{"compound": "GaN", "system": "F–S complex (F_{N}–S_{N}), total magnetic moment 0 μB for q = +3 and 1 μB for q = +2, metastable configuration at q = +3", "method": "DD-r2SCAN", "remark": "one charge is never the lowest (negative U); the pair isn't bound at some charges; one vibration describes it poorly; from an extrapolated curve; such values missed their lab check", "mean number of phonons emitted (Huang–Rhys factor) on relaxing in charge state +2 from the charge +3 geometry": 42}
{"compound": "α-quartz SiO2", "system": "B–Ge complex (B_{Si}–Ge_{Si}), total magnetic moment 1 μB for q = -2 and 0 μB for q = -3, metastable configuration at q = -3", "method": "HSE", "remark": "one charge is never the lowest (negative U); the pair isn't bound at some charges; an unsure charge correction; one vibration describes it poorly; such values missed their lab check", "mean number of phonons emitted (Huang–Rhys factor) on relaxing in charge state -2 from the charge -3 geometry": 43, "effective mode energy in charge state -2, one-dimensional -2/-3 configuration coordinate [meV]": 39, "mean number of phonons emitted (Huang–Rhys factor) on relaxing in charge state -3 from the charge -2 geometry": 35, "effective mode energy in charge state -3, one-dimensional -2/-3 configuration coordinate [meV]": 63, "emission bandwidth at 0 K for hole capture by a center of charge -3 [eV]": 0.58}